Computed values

According to DLPNO-CCSD(T)/CBS//B3LYP-D4 plus ωB97M-V/SMD solvation, the aqueous reaction CH3C(O)OOH + Si2H6 → CH3COOH + SiH3(OSiH3) (undissociated molecules at 1 mol/L in pure water, no explicit solvent) (remark: checked against only a few measurements) has a Δ$_{r}$G(25 °C) of -512.7 kJ/mol.